With PBEsol, we obtain for GaV4C2As (P-6m2) a B0 of 201 GPa.

Calculations on AlSnFe (I4mm) with r2SCAN yield a B0 of 125 GPa.